DFT results

Crystal, System, Method, Remark, Total ionization cross section at an incident electron energy of 12 eV [Å²], Total ionization cross section at an incident electron energy of 15 eV [Å²], Total ionization cross section at an incident electron energy of 20 eV [Å²], Total ionization cross section at an incident electron energy of 30 eV [Å²], Total ionization cross section at an incident electron energy of 50 eV [Å²], Total ionization cross section at an incident electron energy of 70 eV [Å²]
gaseous TaCl4(OAc), name: (acetato)tetrachlorotantalum, binary-encounter-Bethe (BEB) theory on Hartree-Fock orbitals with an ωB97M-V threshold, not checked against measurements; Hartree-Fock's electronic state may differ from DFT's, 0.0980, 1.57, 6.21, 13.3, 19.5, 21.2
gaseous c-C4F7, name: heptafluorocyclobutyl radical, binary-encounter-Bethe (BEB) theory on Hartree-Fock orbitals with an ωB97M-V threshold, not checked against measurements, 0.0530, 0.204, 0.812, 3.91, 8.19, 10.2
gaseous ZnMeCl, name: chloro(methyl)zinc, binary-encounter-Bethe (BEB) theory on Hartree-Fock orbitals with an ωB97M-V threshold, not checked against measurements, 0.125, 1.15, 3.24, 6.00, 8.31, 8.82
gaseous InHCl2, name: dichlorohydridoindium, binary-encounter-Bethe (BEB) theory on Hartree-Fock orbitals with an ωB97M-V threshold, not checked against measurements, 0.0677, 1.36, 3.94, 7.08, 9.71, 10.2
gaseous ZrCl2(OMe)2, name: dichlorodimethoxozirconium, binary-encounter-Bethe (BEB) theory on Hartree-Fock orbitals with an ωB97M-V threshold, not checked against measurements; Hartree-Fock's electronic state may differ from DFT's, 0.282, 2.04, 5.90, 11.7, 16.7, 18.1
gaseous ZnCl2(C2H4), name: dichloro(ethylene)zinc, binary-encounter-Bethe (BEB) theory on Hartree-Fock orbitals with an ωB97M-V threshold, not checked against measurements, 0.165, 1.77, 4.81, 9.06, 12.7, 13.5
gaseous WF5(NEtMe), name: (ethylmethylamido)pentafluorotungsten, binary-encounter-Bethe (BEB) theory on Hartree-Fock orbitals with an ωB97M-V threshold, not checked against measurements; Hartree-Fock's electronic state may differ from DFT's, 0.202, 0.568, 2.54, 7.88, 13.6, 15.8
gaseous ZnCl(OAc), name: (acetato)chlorozinc, binary-encounter-Bethe (BEB) theory on Hartree-Fock orbitals with an ωB97M-V threshold, not checked against measurements, 0.227, 1.22, 3.52, 7.29, 10.9, 12.0
gaseous SiMe3(OAc), name: (acetato)trimethylsilane, binary-encounter-Bethe (BEB) theory on Hartree-Fock orbitals with an ωB97M-V threshold, not checked against measurements, 0.463, 1.57, 5.47, 11.6, 17.1, 18.5
gaseous GeF2(OH), name: difluoro(hydroxo)germanium, binary-encounter-Bethe (BEB) theory on Hartree-Fock orbitals with an ωB97M-V threshold, not checked against measurements, 0.0771, 0.240, 0.981, 2.91, 4.93, 5.74
gaseous NFCl2, name: dichlorofluoroamine, binary-encounter-Bethe (BEB) theory on Hartree-Fock orbitals with an ωB97M-V threshold, not checked against measurements, 0.0757, 0.652, 2.21, 4.85, 7.37, 8.13
gaseous IrFCl, name: chlorofluoroiridium, binary-encounter-Bethe (BEB) theory on Hartree-Fock orbitals with an ωB97M-V threshold, not checked against measurements; Hartree-Fock's electronic state may differ from DFT's, 0.0917, 0.704, 2.44, 5.17, 7.59, 8.29